wurtzite gallium nitride (P6₃mc, no. 186), pair made of a Fe substitutional on Ga and a Sn substitutional on Ga, spin-polarized, total moment 5 μB at charge state +1 and 4 μB at charge state 0, not the lowest-energy structure but a metastable one at charge state 0 by HISS (remark: this method missed its lab check) → (0/+) CTL above the VBM 2.29 eV, (0/+) CTL below the CBM 1.77 eV
Ga7AlAs8 (F-43m), Au on Ga's site, an ordered alloy, on the 4a site with 4 As neighbours at a mean 2.46 Å by DD-RSH-CAM (remark: spin-orbit coupling matters here, and is left out; may be too deep; less sure for a partly filled d or f shell) → (2-/-) CTL above the VBM 0.93 eV, (2-/-) CTL below the CBM 0.78 eV
rutile SnO2 (P42/mnm), Al on Sn's site next to Al on Sn's site, in its lowest form at each charge by HSEsol (remark: not checked against measurements) → (-/0) CTL above the VBM 0.54 eV, pressure coefficient of the (0/-1) charge transition level with respect to the valence band edge -5 meV/GPa, pressure dependence of the (0/-1) level depth below EC, d(EC − ET)/dP 58 meV/GPa
GaAl3P4 (P-43m), Ca on Al's site, an ordered alloy by DD-RSH-CAM (remark: not converged with the cell's size; a lower state may be missing; a charge may not be stable; this method missed its lab check) → (0/+) CTL above the VBM 0.11 eV, (0/+) CTL below the CBM 2.36 eV
InAl3P4 (P-43m), Ir on Al's site, an ordered alloy by hybrid DFT (HSE06) (remark: spin-orbit coupling matters here, and is left out; less sure for a partly filled d or f shell; a charge may not be stable; the host's gap may be too narrow) → (+/2+) CTL above the VBM 0.25 eV, (+/2+) CTL below the CBM 2.16 eV, (2-/-) CTL above the VBM 2.20 eV, (2-/-) CTL below the CBM 0.20 eV
c-boron arsenide, I substitutional on As by G0W0 from r2SCAN + r2SCAN relaxation energies (remark: not converged with the cell's size; not checked against measurements) → (+/2+) CTL above the VBM 1.02 eV, (0/+) CTL above the VBM 1.70 eV
ferroelectric orthorhombic hafnium oxide, Al substitutional on Hf, total spin moment of 2 μB in the +1 charge state and 1 μB in the 0 charge state by DFT (r2SCAN) (remark: the same atoms are lower as another defect; one charge would lose its carrier to a band; the host itself traps this carrier about as well; this method missed its lab check) → (0/+) CTL above the VBM -0.15 eV, (0/+) CTL below the CBM 5.08 eV
α-quartz SiO2 (P3221), Hf on Si's site next to interstitial Na, net spin 1 μB at charge 0 and 0 μB at charge -1 by HISS (remark: one charge is never the lowest (negative U); this method missed its lab check) → (-/0) CTL above the VBM 6.73 eV, (-/0) CTL below the CBM 2.24 eV
Si2CN4 (Aea2), Na on Si's site by G0W0 from r2SCAN + r2SCAN relaxation energies (remark: an unsure finite-size correction; the host's gap may be too narrow; not converged with the cell's size; not checked against measurements) → (3-/2-) CTL above the VBM 3.03 eV
alpha-Ga2O3 (R-3c), interstitial Pd by hybrid DFT (HSE06) (remark: a lower state may be missing; less sure for a partly filled d or f shell; the host's gap may be too narrow; this method missed its lab check) → (2+/3+) CTL above the VBM 1.96 eV, (2+/3+) CTL below the CBM 2.68 eV, (+/2+) CTL above the VBM 3.31 eV, (+/2+) CTL below the CBM 1.33 eV, (0/+) CTL above the VBM 3.67 eV, (0/+) CTL below the CBM 0.97 eV
monoclinic As2Se3 (P21/c), interstitial Au by hybrid DFT (HSE06) (remark: a lower state may be missing; spin-orbit coupling matters here, and is left out; less sure for a partly filled d or f shell; this method missed its lab check) → (-/+) CTL above the VBM 1.57 eV, (-/+) CTL below the CBM 0.47 eV
Al₇N₈Sc (Cm, no. 8), interstitial Mn atom, ordered phase of the alloy by r2SCAN with HSE06 band edges (remark: a lower state may be missing; less sure for a partly filled d or f shell; the host's gap may be too narrow) → (+/2+) CTL above the VBM 3.02 eV, (+/2+) CTL below the CBM 2.32 eV, (-/+) CTL above the VBM 4.26 eV, (-/+) CTL below the CBM 1.09 eV
InGaZnO4 (P2/m), Mg on Zn's site next to interstitial F, with its cations ordered, net spin 2 μB at charge +1 and 1 μB at charge 0, in a metastable form at charge 0 by DFT (r2SCAN) (remark: the same atoms are lower as another defect; the spin is unsure; one charge would lose its carrier to a band; this method missed its lab check) → (0/+) CTL above the VBM -0.17 eV, (0/+) CTL below the CBM 1.96 eV
wurtzite ZnO (P63mc), Ag on Zn's site next to Ga on Zn's site, in its lowest form at each charge by hybrid DFT (HSE06) (remark: not checked against measurements) → (0/+) CTL above the VBM 0.79 eV, pressure coefficient of the (+1/0) charge transition level with respect to the valence band edge 0 meV/GPa, pressure dependence of the (+1/0) level depth below EC, d(EC − ET)/dP 16 meV/GPa
bixbyite indium oxide (Ia3̄, no. 206), Mg substitutional on In, on In bonded to 6 O at 2.19 Å on average, magnetization 1 μB per cell at charge 0 and 0 μB per cell at charge -1, not the lowest-energy form at charge -1 by DD-r2SCAN (remark: the same atoms are lower as another defect) → (-/0) CTL above the VBM 1.31 eV, (-/0) CTL below the CBM 2.21 eV
ferroelectric LiNbO3 (R3c), interstitial Cl by DD-RSH-CAM (remark: a lower state may be missing; the guest may have taken a host atom's site; an unsure finite-size correction; this method missed its lab check) → (3+/5+) CTL above the VBM 2.31 eV, (3+/5+) CTL below the CBM 3.89 eV